DFT results

1. SnF4 on the bare copper (111) surface, adsorbed without dissociation, 1.14/nm²: rev-vdW-DF2 (remark: partly dissociated, with a bond stretched by over 18%) closest bonding distance of adsorbate F to surface Cu 2.00 Å